Cu substituted at the Ru position in non-crystalline Ru50Ti50, averaged over sites / r2SCAN (remark: not checked against measurements; a learned potential made the glass; sites were chosen for an easy hop of the host's atom) / impurity–vacancy binding energy with a neighboring V_Ru (positive values mean attraction): -0.17 eV / jump barrier into an adjacent ruthenium vacancy: 0.47 eV
bare W(110), reaction Si(nPr)(OMe)3 → Si(nPr)(OMe)2* + OMe* (Si(nPr)(OMe)3 = trimethoxy(propyl)silane), 1.13 nm² cell, gas at 10 Pa / transition-state theory on optB88-vdW//r²SCAN+rVV10 (remark: r2SCAN+rVV10 missed its lab check on sticking probabilities; the adsorbed molecule has a nearly broken bond) / Ea(from adsorbed state, 250 °C) in the Arrhenius rate law: 0.09 eV / log10 of the rate constant from the adsorbed state in s⁻¹ at 250 °C: 12.7